Simulation summary

Formula, Symmetry, System, Functional, Enthalpy of formation [eV/atom], experiment
KCaSb, F-43m, -, r2SCAN, -0.85, -
BaCr(BO3)(CO3), R3c, -, PBE, -2.18, -
NaGaB2O5, Cc, -, r2SCAN, -2.35, -
Zr2PdIn8, P4/mmm, spin-unpolarized, r2SCAN, -0.32, -
YPt2Al2, P4/nmm, -, PBE, -1.12, -
CuMoO4 (copper molybdate), I4_1/a, -, r2SCAN, -1.53, CuMoO4 (P-1): formation enthalpy = -225 kcal/mol (298 K)
BaPtP, P-6m2, -, r2SCAN, -1.19, -
(NS2F4)(AsF6), P2_1, -, r2SCAN, -1.73, -